## zinc mercury oxide Zn2HgO3 (C2/m)
PBEsol results
calculated VBM–CBM gap: 0.40 eV